Computed values

Within r2SCAN+rVV10, BeF2 (P63mc) is found to have an enthalpy of formation of -3.50 eV atom⁻¹. Measurements on BeF2 (phase not stated) find a formation enthalpy of -1027 kJ/mol (298 K).
Within r²SCAN, Ag2SrSiTe4 (I222) is found to have an enthalpy of formation of -0.57 eV atom⁻¹.
half-Heusler LiZnP was studied in r²SCAN, where its enthalpy of formation equals -0.52 eV atom⁻¹.
Within r²SCAN, Ni2InSb (Pmma) is found to have an enthalpy of formation of -0.20 eV atom⁻¹.
Within r²SCAN, Pd4CuInSi (P4/mmm) is found to have an enthalpy of formation of -0.53 eV atom⁻¹.
Within r²SCAN, Sc2TcCu (Fm-3m) is found to have an enthalpy of formation of -0.24 eV atom⁻¹.
HfAu3 (Pmmn) was studied in r²SCAN, where its enthalpy of formation equals -0.51 eV atom⁻¹.
Within vdW-DF3-opt2, Ir3O6(O2) (P2/m) is found to have an enthalpy of formation of -0.72 eV atom⁻¹.
Within r2SCAN+rVV10, Cs2AgGeBr2Cl4 (I4/mmm) is found to have an enthalpy of formation of -1.43 eV atom⁻¹.
Within GGA-PBEsol, NaPd3Si2 (Imma) is found to have an enthalpy of formation of -0.65 eV atom⁻¹.
Within r²SCAN, Li2MgPt4Zn (P4/mmm) is found to have an enthalpy of formation of -0.68 eV atom⁻¹.
MgRh2 (Fd-3m) was studied in r²SCAN, where its enthalpy of formation equals -0.25 eV atom⁻¹.
YScP (Pnma) was studied in GGA-PBEsol, where its enthalpy of formation equals -1.15 eV atom⁻¹.
InGe2Br4F3 (P-6m2) was studied in rev-vdW-DF2, where its enthalpy of formation equals -1.18 eV atom⁻¹.
Cs2KBi (P63/mmc) was studied in r²SCAN, where its enthalpy of formation equals -0.52 eV atom⁻¹.
Within r²SCAN, LuCoGe3 (Cmmm) is found to have an enthalpy of formation of -0.43 eV atom⁻¹.